{"compound": "PdNi2B", "space_group": "Cmcm", "system": "(010) surface, 8.3 Å film", "method": "PBEsol", "electron work function [eV]": 4.90}